Computed values

1. gaseous SeH(NH2), name: amidohydridoselenium: ωB97M-V without VV10//ωB97X-D3(BJ) dipole moment 1.74 D
2. amorphous In-Ga-Zn-O (In:Ga:Zn = 10:1:1), O atom (bonded to 3 In; 3.83 Å from the defect) at interstitial H (charge +1; as a hydroxyl; nearest metals In at 2.6 Å, In at 2.7 Å, In at 2.7 Å, Ga at 2.9 Å and In at 3.0 Å): LAK on r2SCAN geometries (remark: such values missed their lab check; a learned potential made the glass) quadrupole coupling C_Q of ¹⁷O 2.02 MHz
3. GaN (P6$_3$mc), Si on Ga's site at the threading screw (c-type) dislocation, pure screw, b = [0001] along its own line, minimum-energy core found, single defect in a cell 10.4 Å long along the line: r2SCAN meta-GGA (remark: this method missed its lab check in Si) binding energy to the dislocation (positive if they attract, charge +1) 0.47 eV
4. HfO$_2$ in the tetragonal P42/nmc phase with 6.25% tin substitution on the cation sublattice, unstressed, disorder represented by a single Hf$_{30}$Sn$_2$O$_{64}$ quasirandom cell: r2SCAN meta-GGA (remark: not checked against measurements; the tetragonal cell has distorted in this method) shortest edge of the pseudocubic cell 5.070 Å, middle edge of the pseudocubic cell 5.096 Å, longest edge of the pseudocubic cell 5.248 Å
5. hydroxylated α-cristobalite SiO$_2$(101) with 4.9 single silanols per nm², reaction O-Hf(NEt2)3* + O → O-Hf(NEt2)2(NEtCHMe)* + OH (hydrogen abstraction by a radical; following O-H* + Hf(NEt2)4 → O-Hf(NEt2)3* + HNEt2; the grafted Hf is bonded to one O and one OH of the surface), 1.63 nm² supercell: rev-vdW-DF2//r2SCAN+rVV10 (remark: not checked against measurements) reaction energy (from the separated reactants to the separated products) -0.85 eV
6. Pca2₁ HfO$_2$, (101) film, -3% biaxial strain, homogeneous switching with exchange of the polar and spacer layers: r2SCAN+rVV10 (remark: this method missed its lab check; real films switch at far lower fields) intrinsic coercive field from the path's steepest slope (forward) 10.1 MV/cm, intrinsic coercive field from the path's steepest slope (backward) 10.0 MV/cm
7. Cl-covered Ir(111) at a coverage of 7.9 Cl atoms/nm², starting from the clean surface, 0.76 nm² supercell: RPBE//r2SCAN+rVV10 (remark: r2SCAN+rVV10 missed its lab check on level shifts) work function 5.69 eV, change in work function from the unmodified surface 0.33 eV
8. β-SiC, iron-for-carbon substitution, spin-1/2 defect with net charge +1, off-site Fe in a vacancy-interstitial-type geometry: DFT (PBEsol) (remark: from a small supercell, whose images affect the defect strongly; rough, as it relaxed to another structure than r2SCAN's; that move may be an artifact of one k-point; sensitive to a small gap between the defect's levels) stretching force constant between Fe and C (the nearest C among the neighbors of Fe and of its starting site) 9.1 eV/Å², stretching force constant between Fe and C (the 2nd to 3rd nearest C among the neighbors of Fe and of its starting site) 7.9 eV/Å², stretching force constant between Fe and Si (the 3 nearest Si among the neighbors of Fe and of its starting site) 9.2 eV/Å², stretching force constant between Fe and Si (the 4th to 5th nearest Si among the neighbors of Fe and of its starting site) 4.7 eV/Å², stretching force constant between Fe and Si (the 6th nearest Si among the neighbors of Fe and of its starting site) 3.4 eV/Å², stretching force constant between Fe and Si (the 7th nearest Si among the neighbors of Fe and of its starting site) 0.5 eV/Å²